First-principles data

- Mg2Ge (Pnma): r2SCAN magnetic moment 0.00 μB per atom
- trigonal ScZrCdB$_{3}$ (#164): r2SCAN bulk modulus 134 GPa
- tetragonal TaMnSi$_{4}$ (#123): r2SCAN (remark: the magnetic order is undecided) magnetic moment 0.00 μB per atom
- rhombohedral Na$_{2}$BiNbO$_{6}$ (#146), interstitial Cu ($\mathrm{Cu_{i}}$): r2SCAN volume that one added Cu atom takes up 26.9 Å³, change of the cell's net moment with one Cu atom added 1 μB
- rhombohedral ordered Mg$_{0.375}$Cd$_{0.375}$Zn$_{0.25}$S (#160): r2SCAN+rVV10 volume 22.6 Å³ per atom
- rhombohedral Sc$_{2}$Hf$_{2}$B$_{7}$H (#166): r2SCAN volume 9.8 Å³ per atom
- tetragonal Be$_{4}$Sb$_{2}$Te$_{3}$ (#141): r2SCAN+rVV10 formation energy -0.28 eV per atom
- BeGeSi29N40 (P1): r2SCAN formation energy -1.22 eV per atom